Calculated properties

According to r2SCAN+rVV10 with HSE06 band edges, Zr-site Co in ZrS₂ (zirconium sulfide) (space group R-3m) (growth conditions giving the lowest defect formation energy) has an E_form at the VBM (q = +1) of 1.91 eV, an E_form at the VBM (q = 0) of 2.18 eV, an E_form at the VBM (q = -1) of 2.72 eV and an E_form at the VBM (q = -2) of 4.13 eV.